{"formula": "Sc4AuAg2In", "sg": "R-3m", "xc": "PET-OMAD-S (machine-learned potential)", "B0 [GPa]": 88}
{"formula": "Ag8Ge", "sg": "I4/mmm", "xc": "PET-OMAD-S (machine-learned potential)", "B0 [GPa]": 106}
{"formula": "Ta3Ru4Zn", "sg": "R-3m", "xc": "r²SCAN", "B0 [GPa]": 259}
{"formula": "NaZnCoH6", "sg": "P312", "xc": "r²SCAN", "B0 [GPa]": 45}